Within r²SCAN+rVV10+SOC, the (110) surface of cubic AgPtScZn in F-43m (11.3 Å thick film) is found to have a WF of 4.2 eV.